{"compound": "Mo substituting for Al at the Σ5 (310)[001] symmetric tilt grain boundary in L1_2-Al3Sc", "system": "lowest-energy site, one solute atom per 1.06 nm²", "method": "DFT (r2SCAN)", "shortest Mo-Al distance from the solute [Å]": 2.56, "shortest Mo-Sc distance from the solute [Å]": 3.09, "Q_Bader(Mo solute) [e]": -2.77, "Voronoi polyhedral volume of the Mo solute atom [Å^3]": 15.8}